Calculated properties

Formula; Symmetry; Method; Result
HfMn2Pt9; P4/mmm; PET-OMat-S (machine-learned potential); "elastic constant C44 106.1 GPa; Poisson's ratio (Hill average) 0.320"
MnFe2B; I-4; PET-OMat-S (machine-learned potential); "elastic constant C44 113.9 GPa; Poisson's ratio (Hill average) 0.252; longitudinal speed of sound in a polycrystal 6.319 km/s; transverse speed of sound in a polycrystal 3.639 km/s; elastic Debye temperature 571.0 K"
In4P4SZn; R3m; PET-OMAD-S (machine-learned potential); "elastic constant C44 26.19 GPa; Poisson's ratio (Hill average) 0.295; longitudinal speed of sound in a polycrystal 4.753 km/s; transverse speed of sound in a polycrystal 2.562 km/s; elastic Debye temperature 293.8 K"
GaNi4Pt4; I4/mmm; PET-OMat-S (machine-learned potential); "elastic constant C44 103.3 GPa; Poisson's ratio (Hill average) 0.337; longitudinal speed of sound in a polycrystal 4.536 km/s; transverse speed of sound in a polycrystal 2.249 km/s; elastic Debye temperature 316.9 K"
ordered Rb0.5Na0.5CdBi; P4mm; PET-MAD-S 1.6 (machine-learned potential); "elastic constant C44 6.71 GPa; Poisson's ratio (Hill average) 0.284; longitudinal speed of sound in a polycrystal 2.247 km/s; transverse speed of sound in a polycrystal 1.235 km/s; elastic Debye temperature 126.5 K"
Br4HgLi2; I-4; HSE06; "elastic constant C44 7.36 GPa; Poisson's ratio (Hill average) 0.297; longitudinal speed of sound in a polycrystal 2.100 km/s; transverse speed of sound in a polycrystal 1.129 km/s; elastic Debye temperature 120.6 K"
HfZrTa2Si2; I4mm; PET-OMat-S (machine-learned potential); "elastic constant C44 81.23 GPa; Poisson's ratio (Hill average) 0.299"
P2Pd7SnTe2; I4/mmm; PET-OMat-S (machine-learned potential); "elastic constant C44 27.64 GPa; Poisson's ratio (Hill average) 0.353"